First-principles data

formula  case  functional  remark  result
MoCl$_{2}$(a) + H(a) → MoCl(a) + HCl(a) on tetragonal MoSi$_{2}$(112) (Si-terminated)  -  optB88-vdW//rev-vdW-DF2  the same calculation in rev-vdW-DF2 missed its lab check  activation energy relative to the separately adsorbed reactants 1.74 eV
interstitial O near the a-SiO$_{2}$/a-InGaZnO$_{4}$ interface in structure model 2  within the a-InGaZnO$_{4}$ film, 1.1 Å away from interface no. 2, (2 In, 1 Zn)-coordinated at net charge +2, (2 In, 1 Zn)-coordinated at net charge -2  r2SCAN  one site in one model; a metastable level in HSE06; the glass itself may hold the carrier; not converged with the cell's size; the same calculation in HSE06 missed its lab check  (-1/-2) charge transition level above the VBM of amorphous InGaZnO$_{4}$ 0.47 eV